{"compound": "surface reaction cyclo[CCCCCHCH]* → CCCHCHCC* over the Si/Ti-terminated (0001) plane of Ti5Si3", "method": "harmonic transition-state theory on r²SCAN+rVV10//rev-vdW-DF2", "remark": "the same calculation in rev-vdW-DF2 missed its lab check on barriers; run without spin, with rev-vdW-DF2's change with spin added; the program warned about an electronic state", "log10 of the forward rate coefficient in s⁻¹ at 200 °C": 2.0, "log10 of the forward rate coefficient in s⁻¹ at 300 °C": 4.1, "log10 of the forward rate coefficient in s⁻¹ at 400 °C": 5.6, "log10 k_r (s⁻¹) for the reverse reaction at 300 °C": -1.8}
{"compound": "Mo(CO)6* + O* → Mo(CO)5* + CO2* on Mo(321) predosed to 10.8 O per nm²", "system": "slab area 1.67 × 10⁻¹⁴ cm² per cell", "method": "harmonic transition-state theory on RPBE//rev-vdW-DF2", "remark": "an adsorbed state may be short-lived; the barrier may be too high, as the path starts above the reactants' lowest state; may be too fast, as any rise to the separated fragments isn't counted", "log10 of the forward rate constant in site⁻¹ s⁻¹ at 200 °C and unit coverages": -40.5, "log10 of the forward rate constant in site⁻¹ s⁻¹ at 300 °C and unit coverages": -31.5, "log10 of the forward rate constant in site⁻¹ s⁻¹ at 400 °C and unit coverages": -25.1}
{"compound": "reaction Si3H8* + F* → SiH3SiH2SiH2* + HF* on Si-terminated ZrSi2(021) (axes c < a < b)", "method": "harmonic transition-state theory on RPBE//rev-vdW-DF2", "remark": "an adsorbed state has a lower form, perhaps behind a barrier; a pose with a barely broken bond is lower; the path may rise further; a lower path, on which other bonds change too, may exist; only an estimate, as no saddle converged", "log10 of the forward rate constant in site⁻¹ s⁻¹ at 200 °C and unit coverages": 2.9, "log10 of the forward rate constant in site⁻¹ s⁻¹ at 300 °C and unit coverages": 4.7, "log10 of the forward rate constant in site⁻¹ s⁻¹ at 400 °C and unit coverages": 5.9}
{"compound": "c-C5H5(a) → c-[CCHCHCHCH](a) + H(a) on NiAl(100) (Al-terminated)", "method": "harmonic transition-state theory on rev-vdW-DF2", "remark": "this method missed its lab check on barriers; a much lower path may exist", "log10 of the forward rate coefficient in s⁻¹ at 200 °C": -2.0, "log10 of the forward rate coefficient in s⁻¹ at 300 °C": 0.6, "log10 of the forward rate coefficient in s⁻¹ at 400 °C": 2.5, "common logarithm of the rate constant of the back reaction in s⁻¹ per site, at 300 °C and unit coverages": 0.9}
{"compound": "reaction Ir(MeCp)(chd)* → Ir(chd)* + (MeCp)* on Ir(211) precovered with 7.7 NH per nm²", "system": "1.82 nm² cell, chd: 1,3-cyclohexadiene", "method": "harmonic transition-state theory on r²SCAN+rVV10//rev-vdW-DF2", "remark": "the same calculation in rev-vdW-DF2 missed its lab check on clean surfaces' barriers; an adsorbate's ring lies on the surface, and has nearly left its metal; the barrier may be far too high, as the path may not begin at the reactant's lowest pose; may be too fast, as any rise to the separated fragments isn't counted", "log10 of the forward rate coefficient in s⁻¹ at 200 °C": 7.2, "log10 of the forward rate coefficient in s⁻¹ at 300 °C": 8.2, "log10 of the forward rate coefficient in s⁻¹ at 400 °C": 8.9}
{"compound": "reaction Al(N(CH3)2)I2* → Al(N(CH3)2)I* + I* on Al/Cu-terminated θ-CuAl2(101)", "method": "harmonic transition-state theory on RPBE//rev-vdW-DF2", "log10 of the forward rate coefficient in s⁻¹ at 200 °C": 11.9, "log10 of the forward rate coefficient in s⁻¹ at 300 °C": 12.0, "log10 of the forward rate coefficient in s⁻¹ at 400 °C": 12.1, "common logarithm of the rate constant of the back reaction in s⁻¹ per site, at 300 °C and unit coverages": 10.7, "log10 of the reactive sticking coefficient at 300 °C": 0.0}
{"compound": "reaction Hf(NH2)CpCl2* → Hf(HCl)Cp(NH)Cl* on Hf/N-terminated HfN(100)", "method": "harmonic transition-state theory on optB88-vdW//rev-vdW-DF2", "remark": "the same calculation in rev-vdW-DF2 missed its lab check on barriers; probably too high; no saddle, and the path may rise further", "log10 of the forward rate coefficient in s⁻¹ at 200 °C": -12.8, "log10 of the forward rate coefficient in s⁻¹ at 300 °C": -8.0, "log10 of the forward rate coefficient in s⁻¹ at 400 °C": -4.6, "log10 k_r (s⁻¹) for the reverse reaction at 300 °C": 13.1}
{"compound": "reaction Ni(CH2CHCH2)(Cp)* → Ni(CH2CHCH)(Cp)* + H* on Ni/Si-terminated NiSi(111) precovered with 7.8 Ni per nm²", "system": "slab area 1.16 × 10⁻¹⁴ cm² per cell", "method": "harmonic transition-state theory on rev-vdW-DF2", "remark": "this method missed its lab check on clean surfaces' barriers; an adsorbed state may be short-lived; the barrier may be far too high, as the path may not begin at the reactant's lowest pose; may be too fast, as any rise to the separated fragments isn't counted", "log10 of the forward rate coefficient in s⁻¹ at 200 °C": 3.7, "log10 of the forward rate coefficient in s⁻¹ at 300 °C": 5.3, "log10 of the forward rate coefficient in s⁻¹ at 400 °C": 6.5}
{"compound": "reaction CHCCHCHCHCCH* + O* → CHCCHCHCHCC* + OH* on the Rh(100) surface", "method": "harmonic transition-state theory on RPBE//rev-vdW-DF2", "log10 of the forward rate constant in site⁻¹ s⁻¹ at 200 °C and unit coverages": -0.4, "log10 of the forward rate constant in site⁻¹ s⁻¹ at 300 °C and unit coverages": 1.9, "log10 of the forward rate constant in site⁻¹ s⁻¹ at 400 °C and unit coverages": 3.5, "common logarithm of the rate constant of the back reaction in s⁻¹ per site, at 300 °C and unit coverages": 3.1}
{"compound": "CHC(C)NH(ads) → CHC(C)N(ads) + H(ads) on CoSi2(110) with mixed Co/Si termination", "method": "harmonic transition-state theory on r²SCAN+rVV10//rev-vdW-DF2", "remark": "the same calculation in rev-vdW-DF2 missed its lab check on barriers", "log10 of the forward rate coefficient in s⁻¹ at 200 °C": 3.9, "log10 of the forward rate coefficient in s⁻¹ at 300 °C": 5.6, "log10 of the forward rate coefficient in s⁻¹ at 400 °C": 6.8, "common logarithm of the rate constant of the back reaction in s⁻¹ per site, at 300 °C and unit coverages": 4.6}
{"compound": "Ta(CH3)NCl2_ad + H_ad → TaNCl2_ad + CH4_ad on TaN(10-11) (ε phase, N-terminated)", "method": "harmonic transition-state theory on r²SCAN+rVV10//rev-vdW-DF2", "remark": "the same calculation in rev-vdW-DF2 missed its lab check on barriers", "log10 of the forward rate constant in site⁻¹ s⁻¹ at 200 °C and unit coverages": -6.7, "log10 of the forward rate constant in site⁻¹ s⁻¹ at 300 °C and unit coverages": -3.3, "log10 of the forward rate constant in site⁻¹ s⁻¹ at 400 °C and unit coverages": -0.9, "common logarithm of the rate constant of the back reaction in s⁻¹ per site, at 300 °C and unit coverages": -0.3}
{"compound": "step TiBr4* + SiI3* → TiBr3* + SiBrI3* on the Si-terminated (210) facet of TiSi (axes b < c < a)", "method": "harmonic transition-state theory on rev-vdW-DF2", "remark": "this method missed its lab check on barriers; an adsorbate has partly split; close to its periodic image, so may depend on the cell's size", "log10 of the forward rate constant in site⁻¹ s⁻¹ at 200 °C and unit coverages": 0.2, "log10 of the forward rate constant in site⁻¹ s⁻¹ at 300 °C and unit coverages": 2.4, "log10 of the forward rate constant in site⁻¹ s⁻¹ at 400 °C and unit coverages": 3.9, "common logarithm of the rate constant of the back reaction in s⁻¹ per site, at 300 °C and unit coverages": 5.8}
{"compound": "cyclo[CCHCHCHCH]* → cyclo[CCCHCHCH]* + H* on the Sc/Si-terminated ScSi(010) surface (axes c < a < b)", "method": "harmonic transition-state theory on RPBE//rev-vdW-DF2", "log10 of the forward rate coefficient in s⁻¹ at 200 °C": -1.2, "log10 of the forward rate coefficient in s⁻¹ at 300 °C": 1.3, "log10 of the forward rate coefficient in s⁻¹ at 400 °C": 3.1, "common logarithm of the rate constant of the back reaction in s⁻¹ per site, at 300 °C and unit coverages": 3.2}
{"compound": "splitting of adsorbed Si2H6 into adsorbed SiH3SiH2 and one hydrogen adatom on Si-terminated TaSi2(10-12) with silicon predeposited at an areal density of 11.8 atoms/nm²", "system": "slab area 1.53 × 10⁻¹⁴ cm² per cell", "method": "harmonic transition-state theory on RPBE//rev-vdW-DF2", "remark": "the reactant is unbound in this method, so this means little", "log10 of the forward rate coefficient in s⁻¹ at 200 °C": 5.2, "log10 of the forward rate coefficient in s⁻¹ at 300 °C": 6.4, "log10 of the forward rate coefficient in s⁻¹ at 400 °C": 7.2}
{"compound": "reaction Ru(cymene)(chd)* → Ru(chd)* + cymene* on Ru(10-11)", "system": "chd: 1,3-cyclohexadiene, cymene: p-cymene", "method": "harmonic transition-state theory on rev-vdW-DF2", "remark": "this method missed its lab check on barriers; the program warned about an electronic state; the path may rise further; only an estimate, as no saddle converged", "log10 of the forward rate coefficient in s⁻¹ at 200 °C": -1.5, "log10 of the forward rate coefficient in s⁻¹ at 300 °C": 1.0, "log10 of the forward rate coefficient in s⁻¹ at 400 °C": 2.8, "log10 of the reactive sticking coefficient at 300 °C": -0.2}
{"compound": "reaction Ti(CH3)2(Cp)* → Ti(CH3)(Cp)* + CH3* on Si/Ti-terminated C54-TiSi2(131) (axes a < b < c)", "method": "harmonic transition-state theory on RPBE//rev-vdW-DF2", "log10 of the forward rate coefficient in s⁻¹ at 200 °C": 12.5, "log10 of the forward rate coefficient in s⁻¹ at 300 °C": 12.6, "log10 of the forward rate coefficient in s⁻¹ at 400 °C": 12.6, "common logarithm of the rate constant of the back reaction in s⁻¹ per site, at 300 °C and unit coverages": 7.2}
{"compound": "reaction MoH2Cp2* → MoHCp2* + H* on Mo/Si-terminated tetragonal MoSi2(110)", "method": "harmonic transition-state theory on optB88-vdW//rev-vdW-DF2", "remark": "the same calculation in rev-vdW-DF2 missed its lab check on barriers", "log10 of the forward rate coefficient in s⁻¹ at 200 °C": 9.7, "log10 of the forward rate coefficient in s⁻¹ at 300 °C": 10.3, "log10 of the forward rate coefficient in s⁻¹ at 400 °C": 10.7, "common logarithm of the rate constant of the back reaction in s⁻¹ per site, at 300 °C and unit coverages": 12.5, "log10 of the reactive sticking coefficient at 300 °C": 0.0}
{"compound": "the reaction SiH3CH3* → CH3* + SiH3* on Ni-terminated δ-Ni2Si(100) (axes b < a < c) precovered with 5.7 Cl per nm²", "system": "1.05 nm² cell", "method": "harmonic transition-state theory on RPBE//rev-vdW-DF2", "remark": "the layer rearranges into a higher form than its reference, and a lower one may exist; the barrier may be too low, as DFT didn't follow the whole path", "log10 of the forward rate coefficient in s⁻¹ at 200 °C": -3.8, "log10 of the forward rate coefficient in s⁻¹ at 300 °C": -1.1, "log10 of the forward rate coefficient in s⁻¹ at 400 °C": 0.9, "common logarithm of the rate constant of the back reaction in s⁻¹ per site, at 300 °C and unit coverages": 3.5, "log₁₀ of the reaction probability per gas-surface collision at 300 °C, without blocking by the layer": -13.4}
{"compound": "the reaction Zn(C2H5)2* + WCl6* → Zn(C2H5)2Cl* + WCl5* on W(110)", "method": "harmonic transition-state theory on rev-vdW-DF2", "remark": "this method missed its lab check on barriers; only an estimate, as no saddle converged", "log10 of the forward rate constant in site⁻¹ s⁻¹ at 200 °C and unit coverages": 5.9, "log10 of the forward rate constant in site⁻¹ s⁻¹ at 300 °C and unit coverages": 7.0, "log10 of the forward rate constant in site⁻¹ s⁻¹ at 400 °C and unit coverages": 7.8}
{"compound": "splitting of adsorbed Si2H6 into adsorbed SiH3SiH2 and one hydrogen adatom on Si-terminated Mo3Si(110) with silicon predeposited at an areal density of 8.9 atoms/nm²", "system": "slab area 1.35 × 10⁻¹⁴ cm² per cell", "method": "harmonic transition-state theory on RPBE//rev-vdW-DF2", "remark": "the reactant is unbound in this method, so this means little", "log10 of the forward rate coefficient in s⁻¹ at 200 °C": 7.1, "log10 of the forward rate coefficient in s⁻¹ at 300 °C": 7.9, "log10 of the forward rate coefficient in s⁻¹ at 400 °C": 8.4}
{"compound": "reaction HfCp2Cl2* → HfCpCl2* + (Cp)* on Si-terminated HfSi(210) (axes b < c < a)", "method": "harmonic transition-state theory on rev-vdW-DF2", "remark": "this method missed its lab check on barriers; DFT didn't follow the whole path", "log10 of the forward rate coefficient in s⁻¹ at 200 °C": 4.2, "log10 of the forward rate coefficient in s⁻¹ at 300 °C": 5.8, "log10 of the forward rate coefficient in s⁻¹ at 400 °C": 6.9, "common logarithm of the rate constant of the back reaction in s⁻¹ per site, at 300 °C and unit coverages": -2.1, "log10 of the reactive sticking coefficient at 300 °C": 0.0}
{"compound": "Ni(NO)(a) → Ni(a) + NO(a) on the Ni2Al3(10-11) surface terminated by Al", "method": "harmonic transition-state theory on optB88-vdW//rev-vdW-DF2", "remark": "the same calculation in rev-vdW-DF2 missed its lab check on barriers; a ligand is bound by another atom than usual", "log10 of the forward rate coefficient in s⁻¹ at 200 °C": 10.5, "log10 of the forward rate coefficient in s⁻¹ at 300 °C": 10.9, "log10 of the forward rate coefficient in s⁻¹ at 400 °C": 11.2}
{"compound": "Ru(PF3)3* → Ru(PF3)2* + PF3* on Al/Ru-terminated RuAl(110)", "method": "harmonic transition-state theory on RPBE//rev-vdW-DF2", "log10 of the forward rate coefficient in s⁻¹ at 200 °C": 12.2, "log10 of the forward rate coefficient in s⁻¹ at 300 °C": 12.3, "log10 of the forward rate coefficient in s⁻¹ at 400 °C": 12.4}
{"compound": "SiH3N(CH3)2(ads) → SiH2N(CH3)2(ads) + H(ads) on tetragonal WSi2(112) (Si termination, Si precoverage 14.5 nm⁻²)", "system": "slab area 1.24 × 10⁻¹⁴ cm² per cell", "method": "harmonic transition-state theory on RPBE//rev-vdW-DF2", "remark": "the search may have missed a lower arrangement of the layer; may be too fast, as any rise to the separated fragments isn't counted", "log10 of the forward rate coefficient in s⁻¹ at 200 °C": 5.2, "log10 of the forward rate coefficient in s⁻¹ at 300 °C": 6.5, "log10 of the forward rate coefficient in s⁻¹ at 400 °C": 7.4, "log10 of the reactive sticking coefficient at 300 °C": -11.4}
{"compound": "surface reaction SiH3* → SiH2* + H* over IrSi(011), Si-terminated, axes b < a < c, with a preadsorbed Si density of 15.3 per nm²", "system": "slab area 1.57 × 10⁻¹⁴ cm² per cell", "method": "harmonic transition-state theory on RPBE//rev-vdW-DF2", "remark": "the layer is metastable", "log10 of the forward rate coefficient in s⁻¹ at 200 °C": 3.7, "log10 of the forward rate coefficient in s⁻¹ at 300 °C": 5.2, "log10 of the forward rate coefficient in s⁻¹ at 400 °C": 6.3}
{"compound": "reaction Pt(CH3)2(CO)2* → Pt(CH3)2(CO)* + CO* on Si-terminated PtSi(011) (axes b < a < c) precovered with 5.7 I per nm²", "system": "slab area 1.58 × 10⁻¹⁴ cm² per cell", "method": "harmonic transition-state theory on optB88-vdW//rev-vdW-DF2", "remark": "the same calculation in rev-vdW-DF2 missed its lab check on clean surfaces' barriers; the surface itself rearranges; the barrier may be too high, as the path starts above the reactants' lowest state; no saddle was found on the path; may be too fast, as any rise to the separated fragments isn't counted", "log10 of the forward rate coefficient in s⁻¹ at 200 °C": 4.8, "log10 of the forward rate coefficient in s⁻¹ at 300 °C": 6.6, "log10 of the forward rate coefficient in s⁻¹ at 400 °C": 7.9}
{"compound": "the reaction Si2H6* → SiH3SiH2* + H* on Si-terminated NbSi2(10-12) precovered with 16.3 F per nm²", "system": "1.53 nm² cell", "method": "harmonic transition-state theory on RPBE//rev-vdW-DF2", "remark": "the surface itself rearranges; it may split as it lands; the layer has a lower arrangement that the search missed; the layer rearranges into a higher form than its reference, and a lower one may exist; may include a further rebuilding of the surface; the reactant is unbound in this method, so this means little", "log10 of the forward rate coefficient in s⁻¹ at 200 °C": -7.7, "log10 of the forward rate coefficient in s⁻¹ at 300 °C": -4.4, "log10 of the forward rate coefficient in s⁻¹ at 400 °C": -2.0}
{"compound": "reaction Co(tmeda)Cl2* → Co(CH3N(CH3)CH2CHN(CH3)CH3)Cl2* + H* on Co(0001)", "system": "tmeda: tetramethylethylenediamine", "method": "harmonic transition-state theory on RPBE//rev-vdW-DF2", "remark": "a bond is so stretched that an adsorbate may be little more than its pieces; the barrier may be far too high, as the path may not begin at the reactant's lowest pose; it probably has a faster way to split; further bonds break past the saddle", "log10 of the forward rate coefficient in s⁻¹ at 200 °C": -20.8, "log10 of the forward rate coefficient in s⁻¹ at 300 °C": -15.1, "log10 of the forward rate coefficient in s⁻¹ at 400 °C": -11.0}
{"compound": "reaction Sc(N(CH3)2)3* → Sc(CH3NCH2)(N(CH3)2)2* + H* on Al/Sc-terminated Al3Sc(111) precovered with 6.9 CH3 per nm²", "system": "slab area 2.03 × 10⁻¹⁴ cm² per cell", "method": "harmonic transition-state theory on optB88-vdW//rev-vdW-DF2", "remark": "the same calculation in rev-vdW-DF2 missed its lab check on clean surfaces' barriers; may be too fast, as any rise to the separated fragments isn't counted", "log10 of the forward rate coefficient in s⁻¹ at 200 °C": 0.4, "log10 of the forward rate coefficient in s⁻¹ at 300 °C": 2.6, "log10 of the forward rate coefficient in s⁻¹ at 400 °C": 4.2, "log₁₀ of the reaction probability per gas-surface collision at 300 °C, without blocking by the layer": -2.5}
{"compound": "AlCl2* → AlCl* + Cl* on Al/Cu-terminated η2-CuAl(001) (axes b < c < a)", "method": "harmonic transition-state theory on r²SCAN+rVV10//rev-vdW-DF2", "remark": "the same calculation in rev-vdW-DF2 missed its lab check on barriers", "log10 of the forward rate coefficient in s⁻¹ at 200 °C": 5.9, "log10 of the forward rate coefficient in s⁻¹ at 300 °C": 7.2, "log10 of the forward rate coefficient in s⁻¹ at 400 °C": 8.1, "common logarithm of the rate constant of the back reaction in s⁻¹ per site, at 300 °C and unit coverages": 8.1}
{"compound": "Al(CH3)* dissociation into Al* and CH3* on Pt(111)", "method": "harmonic transition-state theory on optB88-vdW//rev-vdW-DF2", "remark": "the same calculation in rev-vdW-DF2 missed its lab check on barriers; a much lower path may exist", "log10 of the forward rate coefficient in s⁻¹ at 200 °C": -0.7, "log10 of the forward rate coefficient in s⁻¹ at 300 °C": 1.5, "log10 of the forward rate coefficient in s⁻¹ at 400 °C": 3.0, "common logarithm of the rate constant of the back reaction in s⁻¹ per site, at 300 °C and unit coverages": 7.1}
{"compound": "loss of CH3 from adsorbed Ta(CH3)3Cl, giving Ta(CH3)2Cl* and CH3*, on Al-terminated Al3Ta(110) already carrying 2.9 C2H5 per nm²", "system": "slab area 1.4 × 10⁻¹⁴ cm² per cell", "method": "harmonic transition-state theory on rev-vdW-DF2", "remark": "this method missed its lab check on clean surfaces' barriers; the saddle has no imaginary mode on a rigid slab", "log10 of the forward rate coefficient in s⁻¹ at 200 °C": 3.5, "log10 of the forward rate coefficient in s⁻¹ at 300 °C": 5.3, "log10 of the forward rate coefficient in s⁻¹ at 400 °C": 6.6, "common logarithm of the rate constant of the back reaction in s⁻¹ per site, at 300 °C and unit coverages": 4.4}